DFT results

PET-OMat-S (machine-learned potential) run on GaAlO3 in R3c, neutral Ga vacancy, 40-atom cell, from the pure elements finished: E_form = 8.38 eV
PBEsol run on ordered Hf0.5Zr0.5O2 in Pc, No. 7, neutral V_Zr center, 24-atom supercell, referenced to the pure elements finished: E_form = 16.22 eV